Calculated properties

## WMoSSe<sub>3</sub> [P3m1, No. 156]
LDA results
theoretical bandgap energy: 0.78 eV